Compound	Symmetry	Theory	Volume [Å³ per atom]
HfSnSi2O8	Cmm2	SevenNet-l3i5 (machine-learned potential)	10.2
TlAg3Se2	C2/m	DFT-PBE	24.6
Al3BP4	#215	PET-OMat-S (machine-learned potential)	18.3
Si3C2Ge	#119	PET-OMAD-S (machine-learned potential)	13.2
Sn4GeCSi10	#6	PET-OMAD-S (machine-learned potential)	21.9
Al2GeSiO7	#8	rigid-ion Morse (force field)	10.3
Si2GeO6	#5	rigid-ion Morse (force field)	13.7
MoAu	#166	MACE-MPA-0 (machine-learned potential)	17.1